Computed values

Compound  Symmetry  System  Theory  Remark  Calculated band-gap energy [eV]
rhombohedral Ga5NP3As  R3m  -  hybrid DFT (HSE06)  -  0.0
PtPdZn4  C2/m  (110) surface, 13.4 Å film  hybrid DFT (HSE06)  -  0.0
cubic PtPdCu2  Fm-3m  (110) surface plane, 6.3 Å thick  HISS+SOC  -  0.0
Mo2HfTaC2N2  C2/m  -  hybrid DFT (HSE06)  -  0.0
orthorhombic NiCu  Pnma  -  DFT (r2SCAN)  -  0.0
WAl  -  thin film exposing the (001) face, ~12 Å thick ({100} of the parent cubic lattice), outermost Al replaced by Cu  optB86b-vdW  -  0.0
monoclinic Sr2ZnPAs  P21/m  (100) surface plane, 21.1 Å thick  HISS  -  1.4
tetragonal MnPd4Cu4  I4/mmm  (110) surface plane, 11.1 Å thick  HISS  -  0.0
tetragonal SrPdAuAs2  P4/nmm  (100) surface plane, 6.7 Å thick  r2SCAN+rVV10  -  0.0
hexagonal Y3CuAl5  P-62m  (10-10) surface plane, 6.0 Å thick  hybrid DFT (HSE06)  -  0.0
monoclinic PdGeBi  C2/m  (100) surface plane, 8.8 Å thick  hybrid DFT (HSE06)  -  0.0
CaLa2ZrO6  R-3  -  hybrid DFT (HSE06)  -  5.9
Ta5Mo3  P4/mmm  (110) surface, 6.8 Å film  DFT (r2SCAN)  -  0.0
orthorhombic Na2CdBr4  Cmmm  -  SCAN+rVV10  -  3.7
Tl2MnSiSe4  I-42m  (100) surface, 4.0 Å film  DFT (r2SCAN)  not the ground state  0.5
rhombohedral Pd2NiGe4  R-3m  -  HSE12s  -  0.0